Simulation summary

| Formula | Symmetry | Case | Functional | Remark | Result |
|---|---|---|---|---|---|
| VCrCsCl₆ | P312 | Liᵢ⁰, 27-atom host supercell | WC | - | total spin moment per cell 19 μ_B; largest atomic spin magnetic moment 3.320 μ_B |
| Sn₂Pb₂MgS₅ | R3m | - | MACE-MPA-0 (machine-learned potential) | - | bulk modulus 55 GPa |
| Pd2Al | I4/mmm | (110) surface, 14.5 Å film | DFT-PBEsol | - | E_surf 1.6 J/m2 |
| HgP₂ | P4₃2₁2 | (001) face, t_film = 9.8 Å | DFT-PBEsol | - | E_surf 0.4 J/m2 |
| AlPt₂Sc₃ | Immm | - | PET-OMat-S (machine-learned potential) | - | min. optical phonon freq. at Γ (imag. as negative) 53.25 1/cm |
| Hf4N5 | I4/m | P substituting for N (4-fold site), 1 in 20 | vdW-DF | doubtful: it includes the strain energy of another functional's geometry | substitutional energy 2.6 eV |
| InCa₃NSb₂ | Immm | Ge_Sb, on 1 of 10 sublattice sites | DFT-PBEsol | - | substitutional energy 1.3 eV |
| Ni₃IrSc₂ | R-3m | - | PET-OMat-S (machine-learned potential) | - | E_f -0.6 eV per atom |
| Sn₄Ge₃Si₃ | Cm | Vac_Si⁰ (site 1 of 3), 30-atom host supercell | DFT-HSE06 | - | calculated energy gap between occupied and unoccupied states 0.000 eV |
| CuCNS | P63mc | Ga substituting for Cu, 1 in 8 | PET-OMAD-S+D3(BJ) (machine-learned potential) | - | substitutional energy 0.7 eV |
| YLuSb2O8 | C2 | - | DFT-r2SCAN | - | ΘD (elastic) 491.6 K |
| NaBa3P | P63/mmc | - | DFT-r2SCAN | - | calculated E_gap 0.0 eV |
| MnYCsBr₆ | P312 | (11-20) face, t_film = 10.5 Å | DFT-PBEsol | - | E_surf 0.2 J/m2 |
| Ga2Al3BAs6 | Cm | neutral Ga interstitial, 72-atom cell, from the pure elements | DFT-PBEsol | - | formation energy 1.1 eV |
| Sr2Bi2Cu2S4TeSe | Amm2 | - | PET-MAD-S 1.6 (machine-learned potential) | doubtful: the cell and its end members may not have kept one structure | excess enthalpy over a mechanical mixture of Cmcm SrBiCuS₂Se and Cmcm SrBiCuS₂Te 5.316 meV atom⁻¹ |
| AlGaIn₂P₄ | Pc | Vac_P⁰ (next to 1 Al, 2 Ga and 1 In), pure-element reservoirs, 32-atom supercell | DFT (LDA) | doubtful: it includes the strain energy of another functional's geometry | formation energy 3.3 eV |
| PtMgBa₂O₆ | Fm-3m | Vac_Ba⁰, 30-atom host supercell | DFT-r2SCAN | - | average displacement of first-nearest-neighbor atoms away from the defect site 0.039 angstrom; displacement d_max of the most displaced host atom 0.094 angstrom |
| AuIn | Cmcm | (001) surface, 12.8 Å film | DFT-r2SCAN | - | mean NN distance 2.807 angstrom; distance between the top and bottom atomic planes of the slab 10.76 angstrom; minimum interatomic distance 2.778 angstrom |
| Mo₃RbSe₃ | P6₃/m | - | r2SCAN+D3(BJ) | - | volume per atom 24 Å^3/atom |
| Pt₂S₃Se | - | P_S (site 3 of 3) in a sheet, on 1 of 18 sublattice sites | DFT-r2SCAN | doubtful | workfunction 6.0 eV |
| Ruddlesden-Popper Fe₂Sr₃O₆ | I4/mmm | (101) face, t_film = 11.2 Å | HSEsol | not the ground state | largest atomic spin magnetic moment 3.994 μ_B |
| wurtz-stannite GaCd₂AgS₄ | - | Pb_Ga, on 1 of 4 sublattice sites | DFT-PBEsol | - | total spin moment per cell 0.926 μ_B; largest atomic spin magnetic moment 0.142 μ_B |
| Sn₂Sb₂Te₅ | Cm | Vac_Sb⁰ (site 2 of 2), 36-atom host supercell | DFT-PBEsol | - | calculated energy gap between occupied and unoccupied states 0.000 eV |
| Cs₂Sb₂Al₂O₇ | P-3m1 | - | DFT-HSE06 | - | cell parameter a 5.725 angstrom; unit-cell edge length c 9.103 angstrom; crystal density 4.339 g/cc; mean NN distance 1.997 angstrom; minimum interatomic distance 1.708 angstrom |